Mg5AgIn8 (space group I-4)
functional: r²SCAN
plasma frequency ω_p: 4.75 eV
rms electron group velocity at E_F: 7.93 ×10⁵ m/s
λ × ρ_0: 18.8 ×10⁻¹⁶ Ω m²
smallest intraband plasma frequency: 4.53 eV
largest principal plasma frequency: 4.86 eV
ρλ along the most favorable axis: 18.0 ×10⁻¹⁶ Ω m²